r²SCAN+rVV10 run on GaAl2BN4 in I-4, Ge substituting for Ga, 1 in 5 (remark: doubtful: the moment doesn't fit the electron count, so bands are partly filled on this k-mesh) finished: total magnetic moment per cell = 0.629 μB, maximum local spin moment = 0.008 μB
TPSS run on MnCa₂O₃ in #164, bismuth at the manganese position, substituted fraction x = 1/4 (remark: doubtful: the run may have ended in a false, metastable or unconverged electronic or spin state) finished: total magnetic moment per cell = 4 μB, maximum local spin moment = 1.045 μB